At the r2SCAN meta-GGA level, the (041) surface of YCrB4 [Pbam] shows a workfunction of 4.1 eV.